trigonal V$_{2}$Pt$_{2}$SSe$_{7}$ [P3m1, trigonal] by optB86b-vdW (remark: doubtful: it includes the strain energy of another functional's geometry) → formation energy -0.52 eV per atom
tetragonal MoCoAl$_{2}$ [P4/mmm, tetragonal] by MACE-MPA-0 (machine-learned potential) → bulk modulus 172 GPa
monoclinic CuFeTa$_{2}$O$_{7}$ [C2, monoclinic], constrained to the CuFeV$_{2}$O$_{7}$ lattice by PBEsol → mean distance to the nearest neighbour 1.865 Å, mean distance from the Ta site to its 4 nearest neighbours 1.892 Å
Hf3TiS8, sheet, +1% biaxial strain in its plane by HSE06+D3(BJ) → ionization energy 6.84 eV
rhombohedral CdInGaO$_{4}$ [R3m, rhombohedral] by SevenNet-l3i5+D3(BJ) (machine-learned potential) → lowest optical phonon at the zone centre (negative if imaginary) 63.01 cm⁻¹
monoclinic WMoS$_{2}$Se$_{2}$ [Pm, monoclinic] by PBE+D3(BJ) → lattice constant a 5.568 Å, lattice constant b 3.224 Å, lattice constant c 6.497 Å, density 7.488 g/cm³, mean distance to the nearest neighbour 2.442 Å, β of the conventional cell 107.4 °
A15 V$_{3}$Ga [Pm$\bar{3}$n, cubic] by LDA (VWN) → density of states within about 0.2 eV of the Fermi level 1.889 states/eV per atom, largest spin moment on one atom 0.000 μB
wurtzite CdSe [P63mc], -1% uniaxial strain along [0001] by HSE06@PBE → computed smallest direct gap 1.328 eV; vs lab value: unstrained CdSe (α, P63mc): band gap = 1.74 eV (298 K)